Simulation summary

| Compound | Case | Theory | Remark | Result |
|---|---|---|---|---|
| clean β-Si$_3$N$_4$(0001) slab | C atom (bonded to 3 H and Si; one of 3 alike) of intact adsorbed SiMe4, θ = 0.67 nm⁻² | HSE06 ΔSCF on r2SCAN+rVV10 geometries | its lab check passed, but had no case like this; the surface is metastable, as it has a lower form; at best metastable, as a reacted form is lower | C 1s binding energy (referenced to the vacuum level of the adsorbate-free surface, calibrated to one measured line) 290.21 eV |
| elementary step *MoOBr$_2$ → *MoOBr + *Br on tetragonal-phase MoSi$_2$(110) with mixed Mo/Si termination | - | harmonic transition-state theory on RPBE//rev-vdW-DF2 | - | log10 k$_f$(200 °C) in s⁻¹ 7.9; log10 k$_f$(300 °C) in s⁻¹ 8.8; log10 k$_f$(400 °C) in s⁻¹ 9.4; lg(k$_{rev}$/s⁻¹) at 300 °C, site-normalised, unit coverages 6.9 |
| F-substituted R3m InGaZnO$_4$ (O-site fraction 1%, dopant density 4.9×10²⁰ cm⁻³) | Ga and Zn in separate layers, periodic neutral dopants, site beside 1 Ga and 3 Zn, undoped r2SCAN lattice, site symmetry 3m, no SOC | r2SCAN meta-GGA | not checked against measurements; another form is close in energy, and other methods may prefer it | E$_F$ − E$_C$ 0.783 eV |
| interstitial H in amorphous In-Sn-Zn-O with an In:Sn:Zn atomic ratio of 1:1:1 | site-averaged | HSE06 + transition-state theory with r2SCAN prefactors | a learned potential made the glass; not checked against measurements; in r2SCAN it would probably ionise first at some sites; a larger cell would probably lower r2SCAN's barrier at some sites | lg(k/s⁻¹) for the lowest-barrier H jump from metal to metal at 100 °C in charge state -1 0.5; lg(k/s⁻¹) for the lowest-barrier H jump from metal to metal at 250 °C in charge state -1 4.2; lg(k/s⁻¹) for the lowest-barrier H jump from metal to metal at 400 °C in charge state -1 6.3 |